[r2SCAN meta-GGA] Gd11Ni4In9 (Cmmm), 155Gd Mössbauer spectrum: mean isomer shift against a source in SmPd3 = 0.34 mm/s
[r2SCAN meta-GGA] Li2ZrGeS4 (#10): electron density of states mass = 0.98 m_e, effective density of conduction states at 300 K = 2.4e+19 per cm³, distance to the next conduction band = 1.55 eV, hole mass = 0.45 m_e, hole density of states mass = 0.75 m_e, effective density of valence states at 300 K = 1.6e+19 per cm³
[r2SCAN meta-GGA] Mn4GeC2As (#187): elastic constant (C11) = 236 GPa, elastic constant (C12) = 98.7 GPa, elastic constant (C13) = 114 GPa, elastic constant (C33) = 262 GPa, elastic constant (C44) = 89.7 GPa
[r2SCAN meta-GGA] La3Zn2Ga (#123): permittivity at 633 nm (ε1) = -4.2, permittivity at 633 nm (ε2) = 22
[r²SCAN+rVV10] SnH2I2 (#12): electron effective mass = 0.54 electron masses
[r2SCAN meta-GGA] TiRhGe (Ima2): magnetic moment = 0.18 μB per atom
[r²SCAN+rVV10] cubic CsAuCl3: shear modulus = 17.8 GPa, Young's modulus = 47.5 GPa, Poisson ratio = 0.33, density = 5.44 g/cm³, hydrostatic bulk modulus = 46.5 GPa, universal anisotropy index = 0.12
[HSE06 hybrid DFT] KTlReF6 (#163): calculated least direct gap = 4.22 eV